Calculated properties

Mg2SiSeS3 (P1) / DFT-HSE06 / calculated smallest direct gap: 3.981 eV
NiSi$_2$ (Fm$\bar{3}$m, no. 225), +2.4% biaxial strain in the (111) plane / DFT (LDA) / resistivity times mean free path, ρλ (in the basal plane): 11.21 10⁻¹⁶ Ω m² / resistivity times mean free path, ρλ (along c): 13.56 10⁻¹⁶ Ω m² / energy relative to the unstrained cell: 12.76 meV/atom / mean in-plane stress, positive in tension: 6.578 GPa
Sr$_2$SI$_2$ (P$\bar{3}$m1, no. 164) / PET-OMAD-S+D3(BJ) (machine-learned potential) / volume: 34 Å³/atom
Ca$_3$SSe$_2$ (P$\bar{3}$m1, no. 164), at 0.5 GPa / DFT-HSE06 / calculated smallest direct gap: 3.990 eV
AlGa$_3$SbAs$_3$ (Pmm2, no. 25) / DFT-PBEsol (remark: without LO-TO splitting) / highest zone-center phonon: 361 cm-1
RhRuZrMg (P4mm, no. 99) / PET-OMat-S (machine-learned potential) / bulk modulus: 137 GPa
Zn$_2$LiRu (P4/mmm, no. 123) / DFT-HSE06 / formation energy: -0.2 eV/atom
ordered Ga$_{0.375}$Al$_{0.625}$Sb (R3m, no. 160) / r2SCAN+rVV10 / calculated band gap: 0.8 eV
Sc$_2$Y$_2$Si$_2$N (I4/mmm, no. 139), on the lattice of Y2Sc2Ge2N / HISS / calculated band gap: 0.0 eV
Co$_2$Ge$_2$STe$_3$ (R3m, no. 160), on the lattice of Sn2Ge2STe3 / optB88-vdW / magnetic moment: 0.2 μB/atom
SiSSe (Ima2, no. 46) / r2SCAN+D3(BJ) (remark: without LO-TO splitting) / highest zone-center phonon: 589 cm-1
CrNiIrPt (Pmmm) / PET-OMat-S (machine-learned potential) / volume: 13 Å³/atom
zinc-blende ZnSe, +3% uniaxial strain along [111] / DFT-r2SCAN / lattice constant a: 5.697 Å / density: 5.190 g/cm³ / mean distance to the nearest neighbour: 2.459 Å / shortest distance from Zn to its first shell of neighbours: 2.459 Å / longest distance from Zn to its first shell of neighbours: 2.491 Å / mean transverse strain: -0.667 % [observed: unstrained ZnSe (cubic, F-43m): a = 5.667 Å, density 5.262 g/cm³ (single crystal, 298 K)]
WNa$_3$O$_3$F$_3$ (R3, no. 146) / SOGGA11 / calculated band gap: 5.0 eV
Mn$_2$ZrO$_6$ (P$\bar{3}$1m, no. 162) / DFT (LDA) (remark: not the ground state) / largest spin moment on one atom: 2.349 μB
Mg$_2$CaAsSb (P3m1, no. 156) / r2SCANh / calculated smallest direct gap: 2.004 eV
Al$_4$Si (I4/m, no. 87) / DFT-PBEsol / lattice constant a: 6.268 Å / lattice constant c: 3.984 Å / density: 2.886 g/cm³ / mean distance to the nearest neighbour: 2.798 Å
CdZn$_2$HgTe$_4$ (Pm, no. 6) / DFT-PBEsol / bulk modulus: 45 GPa
CaPbCl4 (P4/mmm) / DD-RSH-CAM+SOC / calculated smallest direct gap: 5.683 eV
BeRb$_2$Cs$_2$P$_2$ (R$\bar{3}$m, no. 166) / DFT-PBEsol / bulk modulus: 16 GPa
AlLa$_2$Te (Cmcm, no. 63) / PET-MAD-S 1.6 (machine-learned potential) (remark: without LO-TO splitting) / highest zone-center phonon: 221 cm-1
Ta$_3$NaRb$_2$O$_9$ (P$\bar{3}$m1, no. 164), on the lattice of K2NaTa3O9 / DD-r2SCANH / calculated band gap: 4.2 eV
ErSrMg$_4$ (I$\bar{4}$m2, no. 119) / DFT-PBEsol / density of states within about 0.4 eV of the Fermi level: 1.540 states/eV per atom / spin polarisation near the Fermi level: -51.43 % / largest spin moment on one atom: 2.400 μB / energy of mixing from Mg2Sr and Mg2Er in the Fd-3m structure: 17.50 meV/atom
GaIrTiSr (F$\bar{4}$3m, no. 216) / TM / hole mass (harmonic mean over directions): 0.456 m_e
Au2ZnSiTe4 (I-4) / DFT-HSE06 / calculated smallest direct gap: 0.634 eV
Al$_8$NiTi$_2$ (P4/mmm, no. 123), on the lattice of Zr2NiAl8 / DFT-HSE06 / density of states within about 0.4 eV of the Fermi level: 0.376 states/eV per atom
L12 Ni$_3$Mn, +2% uniaxial strain along [001], other dimensions held / DFT-PBEsol / density of states within about 0.2 eV of the Fermi level: 1.118 states/eV per atom / mean Fermi velocity: 2.424 10⁵ m/s / spin polarisation near the Fermi level: 11.81 % / largest spin moment on one atom: 3.109 μB / energy relative to the unstrained cell: 3.687 meV/atom / uniaxial stress, positive in tension: 5.502 GPa [observed: unstrained Ni3Mn (Pm-3m): ordered moment 3.2 μB (for Mn, ordered alloy)]
GaIn$_4$P$_4$As (Imm2, no. 44) / GFN1-xTB (tight binding) / shear modulus (Hill average): 24.84 GPa / Young's modulus (Hill average): 66.31 GPa / Poisson's ratio (Hill average): 0.335 / Vickers hardness (empirical estimate): 3.751 GPa / longitudinal speed of sound in a polycrystal: 4.614 km/s / transverse speed of sound in a polycrystal: 2.301 km/s
bismuthinite (Bi$_2$S$_3$), -2.4% uniaxial strain along [001], other dimensions held / rVV10 / energy relative to the unstrained cell: 3.222 meV/atom / uniaxial stress, positive in tension: -1.697 GPa
Zn$_3$FeNb$_2$ (R$\bar{3}$m, no. 166) / DFT-PBEsol / volume: 14 Å³/atom
Tl$_3$Ag$_3$Te$_4$Se$_2$ (C2/m, no. 12) / r2SCAN+SOC (remark: doubtful: it includes the strain energy of another functional's geometry) / energy of mixing from AgTlSe2 and AgTlTe2 in the R-3m structure: 3.510 meV/atom
CuCaTeF (P4/nmm, no. 129), +0.75% biaxial strain in the (001) plane / DFT-HSE06 (remark: without LO-TO splitting) / highest zone-center phonon: 275 cm-1